First-principles data

Compound, System, Method, Integrated p spin density inside the atomic PAW sphere [electrons]
monoclinic hafnium oxide, "Sn_Hf–Oᵢ, charge +1, spin 1/2, about C1 symmetry, nucleus: O with 3 Hf at 2.07 to 2.13 Å and 1 O at 2.18 Å, 2.18 Å from the atom with the most spin", HSE, 0.183